crystal & system & theory & remark & passivation reaction energy (negative if exothermic) exchanging atoms with trigonal Se and grey As (Fermi level at mid-gap of In0.5Ga0.5As) [eV] \\
\hline
As dangling bond (backed by one As, one Ga and one In) with Se in place of the As near the interface of Al$_2$O$_3$ on As-terminated In$_{0.5}$Ga$_{0.5}$As(001) & site in In$_{0.5}$Ga$_{0.5}$As, distance to interface 2 = 1.3 Å, lower (001) face with As termination, next to Al$_2$O$_3$ & HISS & one site in one model; not checked against measurements & -0.84 \\